Computed values

Formula, Space group, Method, Fe orbital moment for magnetization along [1 0 0.35] [μB], Pt orbital moment for magnetization along [1 0 0.35] [μB], Orbital magnetic moment of iron with spins along the b axis [μB], Orbital magnetic moment of platinum with spins along the b axis [μB]
FePd2Pt intermetallic, "P21/m, no. 11", r2SCAN + spin-orbit coupling, 0.072, 0.118, 0.067, 0.122